- Al6Am4O12Te (I-43m): r2SCAN meta-GGA calculated minimum direct band gap 0.59 eV, calculated fundamental gap including spin–orbit effects 0.00 eV
- NaBiSe2 (R-3m): HSE06 hybrid DFT calculated minimum direct band gap 1.83 eV, calculated fundamental gap including spin–orbit effects 1.08 eV, calculated lowest direct bandgap including spin-orbit interaction 1.17 eV
- RuMg2LiH7 (P63/mmc): HSE06 hybrid DFT calculated minimum direct band gap 4.55 eV, calculated fundamental gap including spin–orbit effects 4.53 eV
- Ca3Sb2 (P-3m1): HSE06 hybrid DFT calculated minimum direct band gap 1.94 eV, calculated fundamental gap including spin–orbit effects 1.28 eV, calculated lowest direct bandgap including spin-orbit interaction 1.90 eV
- MoPaNa2O6 (C2/m): HSE06 hybrid DFT calculated minimum direct band gap 1.76 eV
- PaCaNa2F8 (I-4m2): HSE06 hybrid DFT calculated minimum direct band gap 3.25 eV
- C5H8BrCuF2NO2 (P21/m): HSE06 hybrid DFT calculated minimum direct band gap 4.00 eV
- CuS2Cl (P21/c): HSE06 hybrid DFT calculated minimum direct band gap 1.86 eV, calculated fundamental gap including spin–orbit effects 1.85 eV